DFT results

[DFT (r2SCAN)] AlAu₁₁La (No. 12): colour CIELAB (L*) = 84, colour CIELAB (a*) = -1, colour CIELAB (b*) = 13, colour CIELAB (C*) = 13
[DFT (r2SCAN)] CeSi₅ (No. 71): nearest neighbours (Si–Si) = 2.36 Å, nearest neighbours (Ce–Si) = 3.02 Å
[DFT (r2SCAN)] AuRhFe₂ (No. 123): theoretical band gap = 0.00 eV
[r2SCAN+rVV10] Rb3UNp2S6 (C2/m): nearest neighbours (U–S) = 2.83 Å, nearest neighbours (Np–S) = 2.84 Å, nearest neighbours (Rb–S) = 3.32 Å
[DFT (r2SCAN)] La2Pt4Ga3Sb (P-4m2), 121Sb Mössbauer spectrum: isomer shift against InSb (Sb) = 1.64 mm/s, quadrupole coupling (Sb) = 4.85 mm/s, field gradient Vzz (Sb) = -11.1 ×10²¹ V/m², field gradient's asymmetry (Sb) = 0.00
[DFT (r2SCAN)] paranatrolite (Na₂Al₂Si₃O₁₀·3H₂O): elastic constant (C11) = 118 GPa, elastic constant (C12) = 36.2 GPa, elastic constant (C13) = 31.6 GPa, elastic constant (C22) = 87.7 GPa, elastic constant (C23) = 38.0 GPa, elastic constant (C33) = 56.4 GPa
[r2SCAN+rVV10] Ca₂Ba₂P₂Se (No. 139): electron mass (in the ab plane) = 0.27 m_e, electron mass (along c) = 1.6 m_e
[DFT (r2SCAN)] Zn₃Ca₄Ge (No. 166): colour CIELAB (L*) = 80, colour CIELAB (a*) = 0.00, colour CIELAB (b*) = 2, colour CIELAB (C*) = 2
[DFT (r2SCAN)] Sn₄Rh₂Pr (No. 62): plasma frequency = 2.81 eV, rms Fermi velocity = 4.53 ×10⁵ m/s, resistivity times mean free path = 31.1 ×10⁻¹⁶ Ω m², lowest plasma frequency = 1.44 eV, highest plasma frequency = 4.10 eV, resistivity times mean free path along best axis = 15.7 ×10⁻¹⁶ Ω m²
[DFT (r2SCAN)] PtPd₁₂Sb₃ (No. 123): unscreened plasma energy of free electrons = 2.44 eV, least unscreened plasma energy over polarisations = 2.14 eV, plasmonic quality −ε1/ε2 at 633 nm = 0.17, sunlight absorbed by an opaque piece = 33 %, daylight through a 10 nm film = 17 %, width of hyperbolic range = 0.00 eV
[DFT (r2SCAN)] WZrGe (No. 62): volume = 17.5 Å³ per atom
[r2SCAN shifted to the HSE06 gap] Ga₂Sr₃P₄ (No. 15): theoretical onset above band gap = 0.53 eV, onset of direct absorption at 10 per μm = 2.64 eV, direct absorption at 589 nm = 0.44 per μm, efficiency of an ideal solar cell 0.5 μm thick by direct absorption = 15.3 %
[r2SCAN+rVV10] FrLiMnS2 (I-4m2): electron effective mass = 1.90 electron masses
[DFT (r2SCAN)] GaBiSr₃O₆ (No. 14): electrons per atom (filled shells, Ga 4p) = 0.7, band centre from the valence band top (filled shells, Ga 4p) = -3.86 eV, electrons per atom (filled shells, O 2p) = 5.2, band centre from the valence band top (filled shells, O 2p) = -2.35 eV
[DFT (r2SCAN)] Ga₃RhRu₂ (No. 123): mean Bader basin volume (Ru) = 16.1 Å³, mean Bader basin volume (Rh) = 16.4 Å³, mean Bader basin volume (Ga) = 10.8 Å³
[DFT (r2SCAN)] In₃Rh₄Y₂ (No. 64): nearest neighbours (Rh–In) = 2.63 Å, nearest neighbours (Y–Rh) = 2.81 Å
[DFT (r2SCAN)] GaZn₈Ca₃ (No. 160): formation energy = -0.21 eV per atom
[hybrid DFT (HSE06)] LaSbP₂ (No. 8): theoretical band gap with spin-orbit coupling = 0.00 eV
[r2SCAN+U+rVV10] CuFe2Cl6 (Cc): mean spins with what they induce (Cu) = 1 μB
[DFT (r2SCAN)] HfV2Fe9 (R-3m): formation energy = -0.03 eV per atom
[DFT (r2SCAN)] ZrNbSi (I4/mmm) (remark: metallic, and in good metals electrons carry most of the heat): bulk over shear modulus = 2.37, longitudinal sound speed = 6.13 km/s, transverse sound speed = 3.19 km/s, mean sound speed = 3.57 km/s, Debye temperature = 404 K, minimum lattice thermal conductivity = 1.0 W/(m K)
[DFT (r2SCAN)] ZnIrNi₂ (No. 65): nearest neighbours (Ni–Ir) = 2.56 Å, nearest neighbours (Ni–Zn) = 2.56 Å
[DFT (r2SCAN)] MnRu3Al2 (Cmmm): electrons per atom (filled shells, Mn 3d) = 5.5, band centre from the Fermi level (filled shells, Mn 3d) = -2.71 eV, electrons per atom (filled shells, Ru 4d) = 7.5, band centre from the Fermi level (filled shells, Ru 4d) = -2.30 eV, electrons per atom (filled shells, Al 3p) = 2.1, band centre from the Fermi level (filled shells, Al 3p) = -3.55 eV
[DFT (r2SCAN)] Sn₄PdRhCa₂ (No. 38): electrons per atom (filled shells, Rh 4d) = 8.6, band centre from the Fermi level (filled shells, Rh 4d) = -2.45 eV, electrons per atom (filled shells, Pd 4d) = 9.4, band centre from the Fermi level (filled shells, Pd 4d) = -3.63 eV, electrons per atom (filled shells, Sn 5s) = 1.5, band centre from the Fermi level (filled shells, Sn 5s) = -7.58 eV
[DFT (r2SCAN)] Sc₂TmNa₃Se₆ (No. 12): formation energy = -1.89 eV per atom
[r2SCAN+rVV10] RhNb5Te12 (C2/m): electrons per atom (filled shells, Te 5p) = 4.1, band centre from the Fermi level (filled shells, Te 5p) = -3.08 eV
[DFT (r2SCAN)] CrCsO₃Cl (No. 62): hole mass (along a) = 2.7 m_e, hole mass (along b) = 9.2 m_e
[r2SCAN+rVV10] C₆H₂₂CuN₄O₈ (No. 2): electrons per atom (filled shells, N 2p) = 4.1, band centre from the valence band top (filled shells, N 2p) = -6.17 eV, electrons per atom (filled shells, H 1s) = 0.5, band centre from the valence band top (filled shells, H 1s) = -7.12 eV, electrons per atom (filled shells, Cu 3d) = 9.3, band centre from the valence band top (filled shells, Cu 3d) = -2.20 eV
[DFT (r2SCAN)] Ta₃URb₂O₁₂ (No. 166): volume = 16.7 Å³ per atom
[DFT (r2SCAN)] AlNiV₃ (No. 11): elastic constant (C46) = 21.2 GPa
[DFT (r2SCAN)] Cu₅RhMg₆ (No. 65): width of hyperbolic range = 0.00 eV, mean interband ε2 from 800 to 2500 nm = 32
[DFT (r2SCAN)] InZn₃Ca₂ (No. 69): resistivity times mean free path along worst axis = 17.6 ×10⁻¹⁶ Ω m²